Simulation summary

MgLaZn2In (I-4m2)
functional: LDA
density of states N(E) averaged over approximately EF ± 0.4 eV: 0.545 states/eV per atom

Ag9In5 (P3m1), substitutional aluminum on the indium site (site 2 of 5), x_Al = 20%
functional: OFR2
density of states N(E) averaged over approximately EF ± 0.4 eV: 0.320 states/eV per atom

Zr2Ni12Si7 (P-3), substitutional antimony on the silicon site (6-fold site), 1 out of 14
functional: r2SCAN
density of states N(E) averaged over approximately EF ± 0.4 eV: 0.516 states/eV per atom

Ba2Pd6SiP (R-3m), neutral interstitial carbon, simulation box of 30 atoms
functional: HSE06
density of states N(E) averaged over approximately EF ± 0.4 eV: 0.252 states/eV per atom